First-principles data

We ran r2SCAN meta-GGA on cubic CaKF₃ (Pm3̄m, No. 221) and found that its lowest optical phonon at the zone centre (negative if imaginary) is -39.26 cm⁻¹.

When monoclinic Zn₂CdSnO₄ (Pm, No. 6) is calculated with MACE-MPA-0 (machine-learned potential), the lowest optical phonon at the zone centre (negative if imaginary) is 36.74 cm⁻¹.

In the lab, AlN (P63mc) shows an electronic permittivity of 4.6 and a refractive index of 2.15 (infrared). When layered hexagonal AlN (P63/mmc) is calculated with DFT (PBEsol), the lowest optical phonon at the zone centre (negative if imaginary) is 271.8 cm⁻¹, the mean electronic relative permittivity is 4.666, the long-wavelength refractive index (mean over directions) is 2.160 and the birefringence (extraordinary less ordinary index) is 0.101.

When monoclinic In₂Ca₂O₅ (C2/c, No. 15) is calculated with DFT (PBEsol), the lowest optical phonon at the zone centre (negative if imaginary) is -177.6 cm⁻¹.

We ran MACE-MPA-0 (machine-learned potential) on PbSrTi2O6 (Fm-3m) (on the lattice of BaSrTi2O6) and found that its lowest optical phonon at the zone centre (negative if imaginary) is -185.3 cm⁻¹.

We ran DFT (PBEsol) on tetragonal ZrCo₂Si₂ (I4/mmm, No. 139) (uniaxial strain ∥ [110]: -0.75%) and found that its lowest optical phonon at the zone centre (negative if imaginary) is 173.6 cm⁻¹.

We ran PET-OMAD-S (machine-learned potential) on monoclinic AlIn₂BAs₄ (Cm, No. 8) and found that its lowest optical phonon at the zone centre (negative if imaginary) is 36.96 cm⁻¹.

We ran SevenNet-l3i5 (machine-learned potential) on Zn2SeTe (P3m1) (+1% uniaxial strain along [0001]) and found that its lowest optical phonon at the zone centre (negative if imaginary) is 47.73 cm⁻¹.

We ran SCAN on α-Mg (at 8 GPa) and found that its lowest optical phonon at the zone centre (negative if imaginary) is 159.1 cm⁻¹.

We ran MACE-MPA-0 (machine-learned potential) on rock-salt SnSb (Fm3̄m, No. 225) (+1% [001] uniaxial strain, lateral dimensions fixed) and found that its lowest optical phonon at the zone centre (negative if imaginary) is 23.63 cm⁻¹.

We ran vdW-DF2 on trigonal Te ((0001)-plane biaxial strain: -2.25%) (remark: doubtful: it relaxed to a cell whose proportions differ from the given one's by over 8%) and found that its lowest optical phonon at the zone centre (negative if imaginary) is 82.99 cm⁻¹.

We ran SevenNet-l3i5 (machine-learned potential) on tetragonal ZrSnO₃ (P4mm, No. 99) and found that its lowest optical phonon at the zone centre (negative if imaginary) is -122.0 cm⁻¹.

In the lab, SiO2 (amorphous) shows an electronic permittivity of 2.13. When hexagonal SiO₂ (P6₃22, No. 182) is calculated with DFT (PBEsol), the lowest optical phonon at the zone centre (negative if imaginary) is -25.06 cm⁻¹ and the mean electronic relative permittivity is 2.163.

When cubic Ca₃AsCl₃ (Pm3̄m, No. 221) is calculated with DFT (PBEsol), the lowest optical phonon at the zone centre (negative if imaginary) is 70.53 cm⁻¹, the mean electronic relative permittivity is 4.710, the long-wavelength refractive index (mean over directions) is 2.170 and the birefringence (extraordinary less ordinary index) is 0.000.

We ran DFT (PBE) on trigonal GaInCu₂O₄ (P3̄m1, No. 164) ((0001)-plane biaxial strain: +2.4%) and found that its lowest optical phonon at the zone centre (negative if imaginary) is 42.67 cm⁻¹.

When BaAl2 (Fd-3m) is calculated with optB88-vdW, the lowest optical phonon at the zone centre (negative if imaginary) is 88.18 cm⁻¹.

We ran PBE+D3(BJ) on rhombohedral BiSbSe₃ (R3m, No. 160) and found that its lowest optical phonon at the zone centre (negative if imaginary) is 48.67 cm⁻¹.

When YLuO3 (R3c) is calculated with MACE-MPA-0 (machine-learned potential), the lowest optical phonon at the zone centre (negative if imaginary) is 123.5 cm⁻¹.

We ran PBE+D3 on orthorhombic Ga₃AsSb₂ (Imm2, No. 44) (remark: doubtful: the pseudopotential, basis or grid may have caused an error) and found that its lowest optical phonon at the zone centre (negative if imaginary) is -58.36 cm⁻¹.

When orthorhombic Ni₈PtFe₃ (Pmmm, No. 47) is calculated with MACE-MPA-0 (machine-learned potential), the lowest optical phonon at the zone centre (negative if imaginary) is 92.16 cm⁻¹.

When orthorhombic VWO₄ (Cmmm, No. 65) is calculated with SevenNet-0 (machine-learned potential) (remark: doubtful: it relaxed to a cell whose proportions differ from the given one's by over 8%), the lowest optical phonon at the zone centre (negative if imaginary) is 89.19 cm⁻¹.

We ran PET-OMat-S (machine-learned potential) on tetragonal AuScC₂ (P4/nmm, No. 129) and found that its lowest optical phonon at the zone centre (negative if imaginary) is -223.4 cm⁻¹.

When cubic perovskite CdCsF₃ is calculated with DFT (PBE), the lowest optical phonon at the zone centre (negative if imaginary) is 73.16 cm⁻¹, the mean electronic relative permittivity is 2.611, the long-wavelength refractive index (mean over directions) is 1.616 and the birefringence (extraordinary less ordinary index) is 0.000.

We ran SevenNet-l3i5+D3(BJ) (machine-learned potential) on monoclinic AlGa₂LuO₆ (Cm, No. 8) (remark: doubtful: it relaxed to a cell whose proportions differ from the given one's by over 8%) and found that its lowest optical phonon at the zone centre (negative if imaginary) is 91.91 cm⁻¹.